gallium niobate (P2/c), (001) surface plane, 4.9 Å thick film / r²SCAN / computed smallest direct gap 3.083 eV
IrSbTe (P213) / N12-SX / computed smallest direct gap 1.704 eV
W<sub>3</sub>Te<sub>4</sub> (R-3), (0001) surface plane, 7.8 Å thick film / HSE / computed smallest direct gap 0.256 eV
InGaAlP<sub>3</sub> (Cc), (010) surface plane, 17.8 Å thick film / r²SCAN+D3(BJ) / computed smallest direct gap 1.982 eV